DFT results

compound	case	theory	remark	result
N adsorbed on clean Cu(110), coverage 11.2 nm⁻²	reaction 1/2 N2(g) → N(surface), A = 0.72 nm² per surface cell	r2SCAN+rVV10	this method missed its lab check; a rebuilt layer, which a real surface needn't reach	average reaction energy from zero to this coverage 0.51 eV; ΔE_r averaged over the coverage interval starting at 8.4 nm⁻² and ending at this coverage 0.87 eV
initially bare Pd(110), after adsorbing 4.7 Cl per nm²	reaction HCl(g) → Cl(surface) + 1/2 H2(g), 0.86 nm² cell	rev-vdW-DF2//r2SCAN+rVV10	r2SCAN+rVV10 missed its lab check; its electronic state is in doubt; r2SCAN+rVV10's magnetism here may be an artefact	average reaction energy from zero to this coverage -1.05 eV
a-HfO2 (initially 6.7 OH/nm²) with 5.0 OH/nm² replaced by Cl	reaction OH(surface) + 1/2 Cl2(g) → Cl(surface) + 1/2 O2(g) + 1/2 H2(g), A = 1.20 nm² per surface cell	HSE06//r2SCAN+rVV10	not checked against measurements; a rebuilt layer, which a real surface needn't reach; one patch of a glass that a learned potential made	average reaction energy from zero to this coverage 1.39 eV
hydroxylated MgO(111) surface (13.1 bridging OH per nm²) after adsorption of 4.4 HF per nm²	reaction HF(g) → HF(surface, split or whole), A = 0.92 nm² per surface cell	HSE06//r2SCAN+rVV10	not checked against measurements; a rebuilt layer, which a real surface needn't reach	average reaction energy from zero to this coverage -1.41 eV; ΔE_r averaged over the coverage interval starting at 2.2 nm⁻² and ending at this coverage -1.42 eV
rearranged OH-terminated amorphous Al2O3 with 5.4 OH/nm² replaced by Cl	reaction OH(surface) + HCl(g) → Cl(surface) + H2O(g), A = 1.11 nm² per surface cell	rev-vdW-DF2//r2SCAN+rVV10	not checked against measurements; a rebuilt layer, which a real surface needn't reach; one patch of a glass that a learned potential made	average reaction energy from zero to this coverage 0.06 eV; ΔE_r averaged over the coverage interval starting at 3.6 nm⁻² and ending at this coverage 0.27 eV
AlN(10-10) + 2.2 H/nm² (adsorbed on the bare surface)	reaction H(g) → H(surface), A = 0.93 nm² per surface cell	r2SCAN+rVV10	not checked against measurements	average reaction energy from zero to this coverage -3.18 eV
hydroxylated wurtzite ZnO(0001), with 5.6 bridging OH per nm², after adsorbing 3.7 HF per nm²	reaction HF(g) → HF(surface, split or whole), 1.08 nm² cell	HSE06//r2SCAN+rVV10	not checked against measurements; a rebuilt layer, which a real surface needn't reach; the polar slab has an unscreened field	average reaction energy from zero to this coverage -1.52 eV; ΔE_r averaged over the coverage interval starting at 1.9 nm⁻² and ending at this coverage -1.40 eV
initially bare Si0.5Ge0.5(100), with buckled dimers (p(2×2)), after adsorbing 0.8 HF per nm²	reaction HF(g) → HF(surface, split or whole), A = 1.23 nm² per surface cell	RPBE//r2SCAN+rVV10	r2SCAN+rVV10 missed its lab check on metals; one random arrangement of the alloy	average reaction energy from zero to this coverage -1.95 eV
GaN(0001) with every outermost Ga singly capped (OH:H2O = 3:1), after adsorptive uptake of 1.0 HF nm⁻²	reaction HF(g) → HF(surface, split or whole), A = 1.05 nm² per surface cell	HSE06//r2SCAN+rVV10	not checked against measurements; the polar slab has an unscreened field; the starting surface has a lower form	average reaction energy from zero to this coverage -1.13 eV
O adsorbed on clean Ru(0001), coverage 11.9 nm⁻²	reaction 1/2 O2(g) → O(surface), A = 0.76 nm² per surface cell	rev-vdW-DF2//r2SCAN+rVV10	r2SCAN+rVV10 missed its lab check	average reaction energy from zero to this coverage -2.57 eV; ΔE_r averaged over the coverage interval starting at 7.9 nm⁻² and ending at this coverage -2.10 eV
bromine-modified amorphous InGaZnO4 (bare starting surface, 0.9 substitutions/nm², each replacing one O with 2 Br)	reaction O(surface) + Br2(g) → 2 Br(surface) + 1/2 O2(g), A = 1.16 nm² per surface cell	HSE06//r2SCAN+rVV10	not checked against measurements; one patch of a glass that a learned potential made	average reaction energy from zero to this coverage -1.64 eV
Si(100)-(2×1) slab, one OH plus one H per dimer, every OH on the same row side, after F substitution of 3.4 OH per square nanometre	reaction OH(surface) + 1/2 F2(g) → F(surface) + 1/2 O2(g) + 1/2 H2(g), A = 1.18 nm² per surface cell	RPBE//r2SCAN+rVV10	r2SCAN+rVV10 missed its lab check on metals	average reaction energy from zero to this coverage -0.74 eV
rearranged form of fluorinated β-Ga2O3(010), with terminal F and bridging F, after adsorbing 2.9 HF per nm²	reaction HF(g) → HF(surface, split or whole), 1.37 nm² cell	RPBE//r2SCAN+rVV10	not checked against measurements; a rebuilt layer, which a real surface needn't reach	average reaction energy from zero to this coverage -0.56 eV; ΔE_r averaged over the coverage interval starting at 1.5 nm⁻² and ending at this coverage -0.76 eV
initially clean rutile SnO2(110) with 0.8 adsorbed HCl molecules per nm²	reaction HCl(g) → HCl(surface, split or whole), A = 1.29 nm² per surface cell	RPBE//r2SCAN+rVV10	not checked against measurements; sensitive to the slab's thickness	average reaction energy from zero to this coverage -1.54 eV
fluorine-modified α-MoO3(010) (3.1 O/nm² of the bare surface replaced, each by 2 F)	reaction O(surface) + 2 HF(g) → 2 F(surface) + H2O(g), A = 1.29 nm² per surface cell	(RPA+rSE)@PBEsol//r2SCAN+rVV10	not checked against measurements; a rebuilt layer, which a real surface needn't reach; rSE may overbind here; the slab may be too thin	average reaction energy from zero to this coverage -0.46 eV
initially bare CoSi2(111), ending in a Si-Co-Si trilayer, after adsorbing 8.2 F per nm²	reaction HF(g) → F(surface) + 1/2 H2(g), A = 1.10 nm² per surface cell	RPBE//r2SCAN+rVV10	not checked against measurements	average reaction energy from zero to this coverage -1.14 eV
monolayer MoS2 with O_S substitutions at a density of 5.7 nm⁻²	reaction S(surface) + H2O(g) → O(surface) + H2S(g), A = 1.40 nm² per surface cell	r2SCAN+rVV10	not checked against measurements	average reaction energy from zero to this coverage 1.24 eV; ΔE_r averaged over the coverage interval starting at 2.9 nm⁻² and ending at this coverage 1.32 eV
β-Si3N4(0001) surface bearing 6.0 NH2 and 6.0 NH per nm², with 1.3 HF per nm² adsorbed	reaction HF(g) → HF(surface, split or whole), A = 1.50 nm² per surface cell	rev-vdW-DF2//r2SCAN+rVV10	not checked against measurements	average reaction energy from zero to this coverage -1.03 eV; ΔE_r averaged over the coverage interval starting at 0.7 nm⁻² and ending at this coverage -1.26 eV
TiN(100) + 5.6 H/nm² (adsorbed on the bare surface)	reaction 1/2 H2(g) → H(surface), A = 0.71 nm² per surface cell	rev-vdW-DF2//r2SCAN+rVV10	not checked against measurements; a rebuilt layer, which a real surface needn't reach	average reaction energy from zero to this coverage 0.16 eV; ΔE_r averaged over the coverage interval starting at 2.8 nm⁻² and ending at this coverage 0.01 eV
hydroxylated anatase TiO2(001) (4.7 terminal OH nm⁻²) after exchange of 4.7 OH nm⁻² for Br	reaction OH(surface) + 1/2 Br2(g) → Br(surface) + 1/2 O2(g) + 1/2 H2(g), A = 1.28 nm² per surface cell	RPBE//r2SCAN+rVV10	not checked against measurements	average reaction energy from zero to this coverage 1.95 eV
H adsorbed on clean W(110), coverage 21.2 nm⁻²	reaction H(g) → H(surface), A = 0.85 nm² per surface cell	RPBE//r2SCAN+rVV10	r2SCAN+rVV10 missed its lab check	average reaction energy from zero to this coverage -2.68 eV
rearranged form of bare C54-TiSi2(001), after adsorbing 5.1 Cl per nm²	reaction 1/2 Cl2(g) → Cl(surface), A = 1.57 nm² per surface cell	r2SCAN+rVV10	not checked against measurements; a rebuilt layer, which a real surface needn't reach	average reaction energy from zero to this coverage -2.79 eV; ΔE_r averaged over the coverage interval starting at 3.8 nm⁻² and ending at this coverage -2.80 eV
initially bare Ir(111), after adsorbing 7.9 N per nm²	reaction N(g) → N(surface), 0.76 nm² cell	rev-vdW-DF2//r2SCAN+rVV10	r2SCAN+rVV10 missed its lab check	average reaction energy from zero to this coverage -4.98 eV
H adsorbed on clean Rh(111), coverage 12.1 nm⁻²	reaction 1/2 H2(g) → H(surface), A = 0.75 nm² per surface cell	r2SCAN+rVV10	this method missed its lab check; its electronic state is in doubt; r2SCAN+rVV10's magnetism here may be an artefact	average reaction energy from zero to this coverage -0.61 eV; ΔE_r averaged over the coverage interval starting at 8.0 nm⁻² and ending at this coverage -0.58 eV